DFT-r2SCAN predicts that the (100) surface of Nb38O40W (space group No. 75) has a specific surface energy of 1.89 J m-2.